First-principles data

Within PBEsol, a 2D sheet of Hf2ZrS3Se3 (uniaxially strained by +1% along a shortest lattice vector) is found to have a transverse strain in the plane of -0.195 %. NbMo2Se4 (space group C2/m) was studied in PBEsol, where its volume equals 18.3 Å³/atom.